Computed values

At the optB86b-vdW on r²SCAN geometries level, interstitial lithium (Li(i)) diffusion in cubic Ta (Im-3m) (remark: not checked against measurements; too small to resolve in some methods; activation energies built on it missed their lab check) shows a migration barrier in all three dimensions of -0.01 eV.
According to PBEsol, Hf migration by the vacancy mechanism in zinc-blende GaAs (F-43m) (path: the lowest for long-range travel, on Ga's site, paired with a vacancy of Ga, charge -2) has a migration energy of 1.64 eV.
At the RPBE on r²SCAN geometries level, zirconium diffusion by exchange with a vacancy in hexagonal VN (P-6m2) (on V's site, paired with a vacancy of V) (remark: not checked against measurements; a structure wasn't relaxed in its final electronic state; activation energies built on it missed their lab check) shows a barrier to migration parallel to the (001) plane of 2.71 eV, an upper limit on the migration energy for diffusion in all three dimensions of 2.81 eV and an energy of the highest solute–vacancy exchange transition state above the lowest-energy solute–vacancy pair of 1.91 eV.
According to RPBE, diffusion of the pair of substitutional S and a vacancy on Si sites in bulk tetragonal MoSi2 (remark: the same calculation in r2SCAN missed its lab check) has an Em of 1.05 eV.
At the PBEsol level, interstitial silver (Ag(i)) diffusion in zircon-type HfSiO4 (path: the lowest for long-range travel along one line, charge 0) (remark: not checked against measurements) shows a migration energy of 0.02 eV.
According to optB86b-vdW on r²SCAN geometries, Ge migration by the vacancy mechanism in Hf (P63/mmc) (on Hf's site, paired with a vacancy of Hf) (remark: not checked against measurements) has a barrier to migration parallel to the (001) plane of 0.81 eV, an upper limit on the migration energy for diffusion in all three dimensions of 0.97 eV, an energy of the highest solute–vacancy exchange transition state above the lowest-energy solute–vacancy pair of 0.81 eV and a vacancy–solute binding energy, positive for attraction of 0.13 eV.
According to PBEsol on r²SCAN geometries, interstitial tin (Sn(i)) diffusion in trigonal V2N (P-31m) (remark: not checked against measurements) has a barrier to migration parallel to the (001) plane of 2.36 eV, an upper limit on the migration energy for diffusion in all three dimensions of 3.30 eV and a highest saddle-point energy along the Sn diffusion path relative to bulk Sn of 9.72 eV.
At the r2SCAN level, interstitial rhodium (Rh(i)) diffusion in tetragonal WSi2 (I4/mmm) (remark: not checked against measurements) shows a barrier to migration parallel to the (001) plane of 3.52 eV and an upper limit on the migration energy for diffusion in all three dimensions of 3.91 eV.
At the PBEsol on r²SCAN geometries level, Sb migration by the vacancy mechanism in IrAl (Pm-3m) (on Al's site, paired with a vacancy of Al) (remark: not checked against measurements; an upper bound; activation energies built on it missed their lab check) shows a migration barrier in all three dimensions of 2.14 eV and an energy of the highest solute–vacancy exchange transition state above the lowest-energy solute–vacancy pair of 1.83 eV.
At the HSE06 on r²SCAN geometries level, Si migration by the vacancy mechanism in NbC (Fm-3m) (on C's site, paired with a vacancy of C) (remark: not checked against measurements; a hybrid on so coarse a k-mesh is unreliable in a metal; activation energies built on it missed their lab check) shows a migration barrier in all three dimensions of 2.34 eV and an energy of the highest solute–vacancy exchange transition state above the lowest-energy solute–vacancy pair of 2.34 eV.
According to HSE06, diffusion of the pair of substitutional Al and a vacancy on Hf sites along the (100) twin boundary in monoclinic HfO2 (charge -5) (remark: the same calculation in r2SCAN missed its lab check; no finite-size charge correction) has an energy barrier to migration along [010] of 3.58 eV, an energy barrier to migration along [001] of 3.16 eV and a lowest activation energy for migration along the boundary minus that in the bulk of -0.12 eV.
According to PBEsol, diffusion of the pair of substitutional Al and a vacancy on Ti sites along the (131) twin boundary in C54 TiSi2 (with a the shortest axis and c the longest) (remark: not checked against measurements; a path might leave an antisite behind; a lower path may exist) has an energy barrier to migration along [10-1] of 3.71 eV, an in-plane hopping barrier perpendicular to [10-1] of 4.82 eV, a lowest activation energy for migration along the boundary minus that in the bulk of -0.52 eV and a migration barrier in the easiest direction minus the bulk's, plus the segregation energy of -2.08 eV.
According to r²SCAN+rVV10, diffusion of the interstitial N in bulk θ-CuAl2 (remark: the same calculation in r2SCAN missed its lab check) has an Em of 1.77 eV.
According to optB86b-vdW on r²SCAN geometries, tin diffusion by exchange with a vacancy in hexagonal NbN (P-6m2) (on Nb's site, paired with a vacancy of Nb) (remark: not checked against measurements; activation energies built on it missed their lab check) has a barrier to migration parallel to the (001) plane of 3.19 eV, an upper limit on the migration energy for diffusion in all three dimensions of 3.36 eV and an energy of the highest solute–vacancy exchange transition state above the lowest-energy solute–vacancy pair of 1.24 eV.
At the r2SCAN level, interstitial lanthanum (La(i)) diffusion in theta-Al2O3 (C2/m) (path: the lowest for long-range travel along one line, charge +3) (remark: not checked against measurements) shows a migration energy of 1.68 eV.
At the RPBE on r²SCAN geometries level, calcium diffusion by exchange with a vacancy in cubic OsAl (Pm-3m) (on Os's site, paired with a vacancy of Os) (remark: not checked against measurements; an upper bound; activation energies built on it missed their lab check) shows a migration barrier in all three dimensions of 2.73 eV and an energy of the highest solute–vacancy exchange transition state above the lowest-energy solute–vacancy pair of 0.66 eV.
At the RPBE on r²SCAN geometries level, silicon diffusion by exchange with a vacancy in cubic Mo3Al (Pm-3n) (starting from Si on Mo's site and a vacancy of Mo, whose lowest pair has Si moved to Al's site) (remark: not checked against measurements; an upper bound; activation energies built on it missed their lab check) shows a migration barrier in all three dimensions of 2.68 eV and an energy of the highest solute–vacancy exchange transition state above the lowest-energy solute–vacancy pair of 2.00 eV.
According to RPBE on r²SCAN geometries, Os migration by the vacancy mechanism in AuAl2 (Fm-3m) (on Al's site, paired with a vacancy of Al) (remark: not checked against measurements; activation energies built on it missed their lab check) has a migration barrier in all three dimensions of 2.46 eV and an energy of the highest solute–vacancy exchange transition state above the lowest-energy solute–vacancy pair of 2.46 eV.
According to RPBE on r²SCAN geometries, Re migration by the vacancy mechanism in RhSi (Pnma) (on Rh's site, paired with a vacancy of Rh, axes b < a < c) (remark: not checked against measurements; activation energies built on it missed their lab check) has an activation energy for migration in the [010] direction of 2.81 eV, an in-plane (001) migration barrier, upper bound of 2.96 eV, an upper limit on the migration energy for diffusion in all three dimensions of 3.65 eV and an energy of the highest solute–vacancy exchange transition state above the lowest-energy solute–vacancy pair of 2.81 eV.
At the PBEsol on r²SCAN geometries level, interstitial manganese (Mn(i)) diffusion in cubic ZrC (Fm-3m) (remark: not checked against measurements) shows a migration barrier in all three dimensions of 0.88 eV and a highest saddle-point energy along the Mn diffusion path relative to bulk Mn of 6.68 eV.
According to r2SCAN, interstitial osmium (Os(i)) diffusion in cubic WN (Pm-3m) (remark: not checked against measurements; a lower, disordered structure isn't counted; a lower resting form isn't counted; a lower path may be missing) has a migration barrier in all three dimensions of 4.96 eV, a highest saddle-point energy along the Os diffusion path relative to bulk Os of 7.45 eV and an activation energy for migration as a true interstitial, with no stop on a host atom's site of 7.47 eV.
At the optB86b-vdW on r²SCAN geometries level, manganese diffusion by exchange with a vacancy in orthorhombic ZrSi2 (Cmcm) (on Zr's site, paired with a vacancy of Zr, axes c < a < b) (remark: not checked against measurements; activation energies built on it missed their lab check) shows an activation energy for migration in the [100] direction of 3.77 eV, an in-plane (010) migration barrier, upper bound of 3.95 eV, an upper limit on the migration energy for diffusion in all three dimensions of 5.35 eV and an energy of the highest solute–vacancy exchange transition state above the lowest-energy solute–vacancy pair of 2.29 eV.
According to HSE06, migration of the F(O)–V(O) pair in rhombohedral LaAlO3 (path: the lowest for long-range travel, charge +1) (remark: the pair may not be bound; an unconfirmed saddle; not checked against measurements) has a migration energy of 3.11 eV.
According to r2SCAN, cobalt diffusion by exchange with a vacancy in cubic HfC (Fm-3m) (on Hf's site, paired with a vacancy of Hf) (remark: not checked against measurements; a lower path may be missing; activation energies built on it missed their lab check) has a migration barrier in all three dimensions of 4.22 eV and an energy of the highest solute–vacancy exchange transition state above the lowest-energy solute–vacancy pair of 2.83 eV.